* V2W2SSe7 (space group P3m1), in the unit cell of Nb2W2SSe7: PBE+D3(BJ) density of states within about 0.4 eV of the Fermi level 0.256 states/eV per atom, spin polarisation near the Fermi level -21.09 %, largest spin moment on one atom 0.826 μB
* HfNb2CN2 (space group C2/m): PBEsol density of states within about 0.4 eV of the Fermi level 0.330 states/eV per atom, energy relative to the Immm order -23.89 meV/atom
* NbSSe (space group P-6m2), uniaxially strained by +1.5% along [0001]: LDA (remark: doubtful) density of states within about 0.4 eV of the Fermi level 0.701 states/eV per atom
* HfZrCN (space group Pm), uniaxially strained by +2% along [010]: LDA density of states within about 0.4 eV of the Fermi level 0.244 states/eV per atom
* CdCrSSe (space group R3m): AM05 density of states within about 0.4 eV of the Fermi level 0.325 states/eV per atom, largest spin moment on one atom 3.251 μB
* MoSn4S10 (space group P-3m1): rVV10 (remark: doubtful: the average over energy may be far from the value at the Fermi level itself, and can even change the other way) density of states within about 0.4 eV of the Fermi level 0.231 states/eV per atom
* δ3-MoN: SCAN density of states within about 0.4 eV of the Fermi level 0.360 states/eV per atom
* Ti2NbVO8 (space group Pmmm): PBEsol density of states within about 0.4 eV of the Fermi level 0.417 states/eV per atom, spin polarisation near the Fermi level 60.74 %, largest spin moment on one atom 1.243 μB